Calculated properties

We ran r2SCAN+rVV10 on monoclinic LaPaSe₄ (space group P2/m, No. 10) and found that its density is 5.87 g/cm³, its energy above competing phases is 96 meV/atom and its cohesive energy is 5.43 eV/atom.
When orthorhombic Cu₂SiSe₃ (space group Imm2, No. 44) is calculated with DFT-r2SCAN, the density is 5.25 g/cm³, the energy above competing phases is 25 meV/atom, the cohesive energy is 3.69 eV/atom and the states at Fermi level is 0.06 per eV per atom. In the lab, Cu2SiSe3 (β, monoclinic, Cc) shows a density of 5.15 g/cm³.
We ran r2SCAN+rVV10 with independent particles and HSE06's gap on rhombohedral TlYSe₂ (space group R3̄m, No. 166) (gap: HSE06, wavelength: 589, thickness: 500) and found that its electronic permittivity by independent particles is 7.45.
When triclinic SrCd₂TeO₆ (space group P1̄, No. 2) is calculated with DFT-HSE06, the computed least direct gap is 2.77 eV.
When orthorhombic Re₄Os₅Pd (space group Amm2, No. 38) (no spin) is calculated with DFT-r2SCAN, the volume is 14 Å³ per atom.
We ran DFT-r2SCAN on hexagonal perovskite RbMgH3 (space group P63/mmc) and found that its density is 2.62 g/cm³, its energy above competing phases is -13 meV/atom and its cohesive energy is 2.23 eV/atom.
When orthorhombic ZrVAs (space group Pnma, No. 62) (double counting: fixed, kelvin: 600) is calculated with PBEsol+DMFT at 600 K with a fixed double counting, the magnetic ions' share of the states at the poorer edge of the gap by DMFT, taken as 0 if there is no gap or a wide band sets it is 0.0 %.
We ran DFT-PBE on rhombohedral Li₈MgGe (space group R3m, No. 160) and found that its formation energy is -0.2 eV per atom.